Within r²SCAN+rVV10, the reaction Hf(NMe2)4 → Hf(NMe2)3* + NMe2* (Hf(NMe2)4 = tetrakis(dimethylamido)hafnium) at a full inhibitor layer of 1-hexene (bound by BuCHCH2 → C6H11* + ½ H2; 3.4 per nm²), less one molecule per cell, on clean W(110) surface (1.48 nm² cell) is found to have a Bader atomic charge of the W atom taking part in the reaction, at the transition state of 0.41 e, a Bader atomic charge of the Hf atom taking part in the reaction, at the transition state of 2.32 e and a Bader atomic charge of the N atom taking part in the reaction, at the transition state of -1.15 e.
Within rev-vdW-DF2//r²SCAN+rVV10, the reaction O-H* + Hf(NMe2)4 → O-Hf(NMe2)3* + HNMe2 (Hf(NMe2)4 = tetrakis(dimethylamido)hafnium) at a full inhibitor layer of isopropanol (bound by iPrOH + OH* → C3H7O* + H2O; 5.0 per nm²) on OH-terminated amorphous HfO$_2$ (6.7 OH nm⁻²) (1.19 nm² cell) (remark: not checked against measurements; from a constrained structure, not a true saddle; one patch of a glass that a learned potential made) is found to have a TS energy relative to separated reactants of 3.74 eV, an energy barrier with respect to the adsorbed state of 4.37 eV and a change in transition-state energy due to the inhibitor (inhibited − uninhibited, most favorable site on each) of 5.41 eV.